Calculated properties

| compound | space group | theory | result |
|---|---|---|---|
| Mg3Rh3Zn2B | P-62m | r²SCAN | unscreened Drude plasma energy 3.99 eV; lowest-energy plasmon 14.93 eV; solar absorptance of an opaque sample 46 %; luminous transmittance of a 10 nm thick film 26 %; width of the energy range where the principal components of Re ε differ in sign 0.00 eV; average interband contribution to Im(ε) in the 800–2500 nm range 26 |
| BaY2O4 | Fd-3m | r²SCAN | average electron effective mass 0.49 m0 |
| Sr2Ni2Ga3 | No. 12 | r²SCAN | shear modulus of elasticity 35.6 GPa; tensile modulus 90.9 GPa; Poisson coefficient 0.28; crystal density 5.92 g/cm^3; hydrostatic bulk modulus 66.1 GPa; universal anisotropy 1.2 |
| Sc2Mo | C2/m | r²SCAN | Sc-3d N(EF) per eV per Sc atom 0.73; Mo-4d N(EF) per eV per Mo atom 0.61 |
| MgZr2Zn3 | P4/mmm | r²SCAN | absorptive part of the interband relative permittivity at 3 eV 20; absorptive part of the interband relative permittivity at 5 eV 6.8 |
| RbNaLi6Si2O8 | No. 12 | r²SCAN | conduction-band effective mass at 13° from the normal to the (001) plane 0.52 m0; effective electron mass at 13° to the a direction 0.54 m0; b-axis electron effective mass 0.58 m0 |
| Y11Nb3O24 | No. 1 | r²SCAN | VB1–VB2 splitting 0.03 eV |
| Mg2Pt9Ga | No. 123 | r²SCAN | V/N 15.1 A^3/atom |